Computed values

DFT (r2SCAN) run on monoclinic ZrBaSi2O7 (space group P2_1/c, #14), calculated at 300 K finished: lattice thermal conductivity = 3.2 W/mK, phonon thermal conductivity of the isotopically pure crystal = 3.2 W/mK, κL at 100 nm grain size = 2.2 W/mK, thermal diffusivity due to phonons = 1.6 mm²/s, constant-volume volumetric heat capacity ρc_v = 2.03 MJ/(m³ K), heat-capacity-weighted anharmonic linewidth-to-frequency ratio in percent = 1.5
r2SCAN+U run on tetragonal FeMnCaF6 (space group P4_2nm, #102), calculated at 300 K finished: median phonon mean free path for heat conduction = 7.5 nm, median vg (heat carriers) = 2.7 km s⁻¹, thermal-conductivity-weighted median phonon lifetime = 2.5 ps